Q: What does r2SCAN meta-GGA give for interstitial O near the interfaces of the HfO2/SiO2/Si(110) structure (1.1 Å into the amorphous HfO2 from interface 3, the second interface of SiO2 with HfO2, bonded to 3 Hf + 1 O at charge 0, bonded to 2 Hf at charge -2, Fermi level at the VBM of Si, against O2 molecules) (remark: one site in one model; not checked against measurements)?
A: The E_f (q = 0) is 0.98 eV and the E_f (q = -1) is 0.03 eV.